Calculated properties

Compound, Symmetry, Functional, Result
DyIr2B2, Fddd, r²SCAN, Dy 5d electron count per atom (filled states) 1.9; Dy 5d-band center vs. EF (occupied states) -3.51 eV; Ir 5d electron count per atom (filled states) 7.8; Ir 5d-band center vs. EF (occupied states) -4.22 eV; B 2p electron count per atom (filled states) 2.5; B 2p-band center vs. EF (occupied states) -4.67 eV
Ag7In2Sn2, C2/m, r²SCAN, real dielectric function ε1(633 nm) -19; Im(ε) at 633 nm 20